DFT results

r2SCAN+rVV10 predicts that Al(HPO4)(H2PO4)·4H2O (P21) has a mean Al Bader volume of 3.2 Å³, a mean H Bader volume of 1.5 Å³, a mean P Bader volume of 2.8 Å³ and a mean O Bader volume of 15.6 Å³.

r2SCAN meta-GGA gives tetragonal Ga7ZnSr2 (No. 115) a mean Sr Bader volume of 19.2 Å³, a mean Zn Bader volume of 18.7 Å³ and a mean Ga Bader volume of 21.3 Å³.